aqueous oxidation of the Ge-Ge bond of Ge(GeH3)(SiH3)(OH)-GeH3 (a cluster model of SiGe) by peracetic acid, 3 further explicit waters, etchant at 1 mol/L, one-step oxidation / ωB97M-V/SMD//B3LYP-D4 (remark: this method missed its lab check) / electronic energy of the entrance-channel complex relative to the separated-reactant asymptote -44.8 kJ mol⁻¹ / electronic energy of the post-reaction complex with respect to the separated reactants -420.4 kJ mol⁻¹
TiN (space group Fm-3m), unsupported (100) film with a thickness of 0.42 nm, made, 2 atomic layers / r²SCAN (remark: this method missed its lab check on elements' work functions) / workfunction ϕ 2.47 eV
elementary step CH<sub>3</sub>CH(CH<sub>3</sub>)NC(CH<sub>3</sub>)NC(CH<sub>2</sub>)CH<sub>3</sub>* + O* → CH<sub>3</sub>CH(CH<sub>2</sub>)NC(CH<sub>3</sub>)NC(CH<sub>2</sub>)CH<sub>3</sub>* + OH* on Cu(111) / harmonic transition-state theory on optB88-vdW//rev-vdW-DF2 (remark: the same calculation in rev-vdW-DF2 missed its lab check on barriers) / log10 k<sub>fwd</sub> (s⁻¹ per site, unit coverages) at 200 °C 1.0 / log10 k<sub>fwd</sub> (s⁻¹ per site, unit coverages) at 300 °C 2.9 / log10 k<sub>fwd</sub> (s⁻¹ per site, unit coverages) at 400 °C 4.3 / common logarithm of the rate constant of the back reaction in s⁻¹ per site, at 300 °C and unit coverages 4.1
one molybdenum atom adsorbed on the bare (0001) face of β-phase Si<sub>3</sub>N<sub>4</sub>, unreacted with the surface / PBEsol (remark: the same calculation in r2SCAN+rVV10 missed its lab check; the surface is metastable, as it has a lower form) / −E<sub>ads</sub>, relative to the free atom (positive for stable adsorption) 6.02 eV
clean CoSi<sub>2</sub>(111) surface with Si–Co–Si trilayer termination, S atom (in OS; bonded to O, and to Co and Si of the surface) of reacted SOCl2 (split into OS (on Co and Si) and 2 × Cl (on Co and Si)), coverage 0.91 per nm² / r2SCAN+rVV10 (remark: other products may be lower) / d_S-O 1.68 angstrom / r(S_ads–Co_surf) 2.17 angstrom / r(S_ads–Si_surf) 2.35 angstrom / height h above the top non-H atom of the adsorbate-free slab 1.5 angstrom
A15 Mo<sub>3</sub>Si(100) slab terminated by Mo and Si, with one adsorbed oxygen atom per surface supercell, 95 Å² surface cell / r²SCAN (remark: not checked against measurements) / k∥-conserving fraction of electron reflection 0.80 / fraction of electrons undergoing interband reflection 0.41
Lu-doped wurtzite GaN with Lu on 33.3% of cation sites, (0001) film at +3% biaxial strain, one quasi-random Ga32Lu16N48 cell / LDA (remark: the same calculation in r2SCAN+rVV10 missed its lab check) / ε<sub>∞</sub> perpendicular to c 6.41 / ε<sub>∞</sub> parallel to c 6.56
CCHC(CHC)CHC on the (111) surface of nickel / rev-vdW-DF2 / net atoms-in-molecules (AIM) charge of the adsorbate -1.34 e / ΔΦ upon adsorption (1 adsorbate per 0.85 nm²) -0.64 eV / highest harmonic wavenumber of the adsorbate 3036 cm^-1
hydroxyl-covered (0001) face of alpha-Al<sub>2</sub>O<sub>3</sub> with 15.3 bridged OH groups/nm², band of the O-H stretch of OH bonded to two Al (the lower in wavenumber of 2 such; 2 modes per cell) at the reacting site before the step O-H* + HfCl4 → O-HfCl3* + HCl, 1.4 nm² cell / PBEsol (remark: not checked against measurements) / per-cell infrared absorption intensity for light polarized normal to the surface 14 km/mol
gaseous CoCl3 / ωB97M-V//PBE0-D3(BJ) / electronic ground-state spin multiplicity 5
gas-phase formation of Rh(CH<sub>2</sub>CHCH<sub>2</sub>)<sub>2</sub>Cl and BCl<sub>2</sub>CH<sub>2</sub>CHCH<sub>2</sub> from Rh(CH<sub>2</sub>CHCH<sub>2</sub>)<sub>3</sub> and BCl<sub>3</sub> via ligand exchange / ωB97X-D3(BJ) / ΔS<sub>TS</sub> (298 K, 1 bar, singlet, step 1 of 2, vs. separated reactants) -188.2 J/(mol K) / zero-point energy contribution to the transition-state enthalpy relative to the separated reactants (singlet pathway, step 1 of 2) 5.4 kJ mol⁻¹
wurtzite ZnO with Mg on 25% of the cation sites, with the dopants filling adjacent basal planes in turn, stress-free, Zn36Mg12O48 cell, single domain / LDA (remark: not checked against measurements) / piezoelectric stress coefficient e<sub>33</sub> 1.43 C/m2 / piezoelectric stress coefficient e<sub>31</sub> -0.65 C/m2 / piezoelectric stress coefficient e<sub>15</sub> -0.51 C/m2 / clamped-film piezoelectric coefficient e<sub>31</sub>,f -1.42 C/m2
rhombohedral Bi<sub>2</sub>Te<sub>3</sub> (space group R-3m), chromium incorporated on the bismuth sublattice (CrBi), in the growth that favours it most, with chemical potentials relative to the elements of -0.48 eV for Cr and -0.01 eV for Bi / r2SCAN+rVV10 with HSE06 band edges (remark: the defect may not keep this charge in a larger cell; not checked against measurements) / E<sub>f</sub>(q = -2, E<sub>F</sub> = E<sub>VBM</sub>) 2.39 eV
PO(ads) → O(ads) + P(ads) on RuSi(110) (CsCl type, Ru/Si termination) / rev-vdW-DF2 (remark: this method missed its lab check) / forward activation barrier from the adsorbed reactant 0.89 eV
clean Ru(0001), C atom (in C3H9Si; bonded to 3 H and Si) of reacted SiMe3Cl (split into C3H9Si (on Ru) and Cl (on Ru)), coverage 0.99 per nm² / r2SCAN ΔSCF on r2SCAN+rVV10 geometries (remark: not checked against measurements; other products may be lower) / C 1s CLS (reference: C bonded to 3 H and Si in gaseous SiMe3Cl, adsorbate-free surface WF added) -1.58 eV / initial-state part of the C 1s shift (relative to C bonded to 3 H and Si in gaseous SiMe3Cl, after adding the adsorbate-free surface's work function) 0.71 eV / final-state (screening) part of the C 1s shift (relative to C bonded to 3 H and Si in gaseous SiMe3Cl, after adding the adsorbate-free surface's work function) -2.29 eV
Σ41 (910)[001] symmetric tilt grain boundary in bcc Nb / PBEsol (remark: not checked against measurements; may depend on the cell's size) / work of separation (W<sub>sep</sub>) 4.59 J m-2
a-Si<sub>2</sub>N<sub>2</sub>O, one Kr atom / r2SCAN+rVV10 (remark: not checked against measurements; a learned potential made the glass) / 5-cell median of the bottleneck energy on the easiest permeation path through the glass, relative to the permeant in vacuum 6.46 eV / ZPE-corrected permeation barrier (highest point on the lowest-barrier path through the glass, relative to the free gas, median of 5 cells) 6.49 eV
GaAs, oxygen incorporated on the arsenic sublattice (OAs), charge +1, atom: Ga with 1 O at 2.02 Å and 3 As at 2.45 to 2.51 Å, 2.0 Å from the defect / r²SCAN / ground-state Bader charge of Ga 0.91 e / Δq<sub>Bader</sub>(Ga) relative to the pristine bulk 0.24 e
wurtzite AlN with Mg on 16.7% of the cation sites and Zr on 16.7% of the cation sites, stress-free, one quasi-random Al32Mg8Zr8N48 cell / PBEsol (remark: not checked against measurements) / lattice parameter a 3.251 angstrom / lattice constant c 5.034 angstrom
gas-phase dissociative ionization e⁻ + Ru(dmbd)(CO)2 → Ru(dmbd)(CO) + CO⁺ + 2 e⁻, dmbd: 2,3-dimethylbutadiene / r2SCAN-D4//ωB97X-D3(BJ) (remark: not checked against measurements) / thermochemical threshold at 0 K 16.00 eV
transition state of the gas-phase protolysis MoOF4 + HN(CH3)2 → MoO(N(CH3)2)F3 + HF, singlet path / ωB97X-D3(BJ) / interatomic distance R(H-F) of the incipient bond 1.04 angstrom / Mayer bond order of the forming H-F bond 0.70
aq. Br<sub>2</sub> oxidation of InCl<sub>2</sub>(H<sub>2</sub>O)-PH<sub>2</sub> (In-P bond, InP cluster model), 3 further explicit waters, etchant at 1 mol/L, multistep oxidation / LC-ωPBE-D3(BJ)/SMD//B3LYP-D4 (remark: this method missed its lab check; rough, as its top isn't a saddle; the metal has fewer neighbors than in many solids, so may react far more easily than its film; the metal may hold too few waters; ωB97M-V's barriers on metals are below measured ones) / free energy of activation ΔG<sub>act</sub> (25 °C, max. rise from reactants or any prior minimum) 18.2 kJ mol⁻¹ / base-10 logarithm of the per-bond Eyring rate in s⁻¹ at 25 °C and an etchant concentration of 1 mol L⁻¹ 9.6
amorphous In-Zn oxide (In:Zn = 5:1), In atom (neighbours O at 2.03, 2.08, 2.13, 2.19 and 2.29 Å; nearest metal In at 3.03 Å; 4.98 Å from the defect) at an O vacancy holding one H (charge 0; as H on metal; the missing O was bonded to 3 In and 1 Zn; nearest metals Zn at 2.1 Å, In at 2.1 Å, In at 2.2 Å, In at 2.4 Å and In at 3.4 Å) / HSE06 on r2SCAN geometries (remark: not checked against measurements; a learned potential made the glass; it may ionize in a larger cell; this method's Ga and In couplings were 30 to 70% too small in two measured radicals; the isotropic part lacks core polarization; this form is never the stable one in HSE06) / isotropic hyperfine interaction with the indium-115 nucleus 35.3 MHz / smallest-magnitude principal value of the ¹¹⁵In hyperfine tensor 30.7 MHz / ¹¹⁵In A-tensor principal value (middle by absolute value) 31.0 MHz / principal hyperfine parameter A<sub>ii</sub> of ¹¹⁵In (largest in magnitude) 44.1 MHz
GaN (P63mc) with Zn on 2.78% of the Ga sites (1.2×10²¹ cm⁻³), periodic array of neutral dopants, at the undoped r2SCAN lattice, no spin-orbit coupling / r²SCAN (remark: not checked against measurements) / calculated bandgap of the undoped material 2.327 eV
neutral F atom interacting with a neutral Tc atom in vacuum, lowest electronic state found, relative to the separate atoms / scalar-relativistic LDA (remark: not checked against measurements) / pair interaction energy at an interatomic distance of 1.1 Å 22.93 eV / pair interaction energy at an interatomic distance of 1.2 Å 11.46 eV / pair interaction energy at an interatomic distance of 1.3 Å 4.516 eV / pair interaction energy at an interatomic distance of 1.4 Å -0.059 eV / pair interaction energy at an interatomic distance of 1.5 Å -3.072 eV / pair interaction energy at an interatomic distance of 1.6 Å -4.716 eV
fluorine substituting for oxygen in amorphous InGaZnO<sub>4</sub>, at an O site originally bonded to Ga at 1.91 Å, In at 2.14 Å, In at 2.26 Å, In at 2.33 Å / DD-PBE0 (remark: a learned potential made the glass; not checked against measurements; one site in one model) / O vacancy filling energy relative to ½F<sub>2</sub> (q = 0 empty, q = +1 filled, E<sub>F</sub> at the CBM, negative if exothermic) -4.73 eV / O vacancy filling energy relative to ½F<sub>2</sub> (q = +2 empty, q = +1 filled, E<sub>F</sub> at the CBM, negative if exothermic) -5.31 eV
amorphous In-Ga-Zn oxide (In:Ga:Zn = 4:2:3), In atom (with a share of the trapped electrons; neighbours O at 2.16, 2.22 and 2.26 Å; H at 2.28 Å; nearest metal In at 2.80 Å; 1.71 Å from the defect) at an O vacancy holding one H (charge -1; as H on metal; the missing O was bonded to 2 In and 1 Zn; nearest metals In at 1.7 Å, In at 2.1 Å, Zn at 2.1 Å, In at 3.4 Å and In at 3.5 Å) / HSE06 ΔSCF on r2SCAN geometries (remark: not checked against measurements; a learned potential made the glass; metals trap two of the electrons, and in HSE06 such forms are almost never as stable as charge +1; without the cell's charged background, about 0.2 eV higher per unit of positive charge) / E<sub>B</sub>(In 3d) − ⟨E<sub>B</sub>(In 3d, defect-free film)⟩ 0.19 eV
amorphous In-Ga-Zn oxide (In:Ga:Zn = 2:1:1), Ga atom (bonded to 5 O; 2.42 Å from the defect) at an O vacancy (charge +2; the missing O was bonded to 2 In, 1 Ga and 1 Zn; nearest metals In at 2.1 Å, Zn at 2.4 Å, Ga at 2.4 Å, In at 2.7 Å and In at 3.5 Å) / r²SCAN (remark: not checked against measurements; a learned potential made the glass; the structure isn't a minimum in HSE06; without the cell's charged background, about 0.2 eV higher per unit of positive charge; with the core hole its sign may differ) / Ga 1s binding energy shift in the initial-state approximation, relative to the Ga mean in the pristine film 0.40 eV / Ga 1s binding energy shift in the initial-state approximation, relative to the same atom without the defect 0.26 eV
In-La co-doped wurtzite AlN with 8.33% In and 8.33% La on the cation sites, stress-free, one quasi-random Al40In4La4N48 cell / HSE06 (remark: not checked against measurements) / lattice parameter a 3.211 angstrom / lattice constant c 5.136 angstrom
N_Pt in PtSi(011) (Si-terminated, site depth 1.0 Å), axes b < a < c, N relaxes off the site / r2SCAN+rVV10 on rescaled rev-vdW-DF2 geometries (remark: the same calculation in rev-vdW-DF2 missed its lab check on pure metals) / formation energy of substitutional N at the Pt site relative to NH<sub>3</sub>(g) − 3/2 H<sub>2</sub>(g) and Pt(s) 2.25 eV / energy change on moving the impurity to this site from an equivalent site 4.0 Å below the surface 0.01 eV
SiO<sub>2</sub> (space group P3<sub>1</sub>21), α-quartz structure, in compression along [10-10], other stresses relaxed / r²SCAN / E<sub>strain</sub> at 23% compressive strain 240.8 meV per atom / E<sub>strain</sub> at 24% compressive strain 263.5 meV per atom
4H-SiC, molybdenum incorporated on the carbon sublattice (MoC), 4H polytype, hexagonal (h) C site, charge +2, Mo relaxed off the site, like an interstitial beside a vacancy, no free-carrier scattering, 1e20 defects/cm³ / PBEsol (partly with r2SCAN force constants) + T-matrix and Boltzmann transport (remark: the same calculation in r2SCAN missed its lab check on dopants that give free carriers; the defect's scattering is probably a little low; from a small supercell, whose images affect the defect strongly) / phonon thermal conductivity normal to the c-axis at 300 K 114 W/m-K / κ<sub>ph</sub>(300 K) along c 108 W/m-K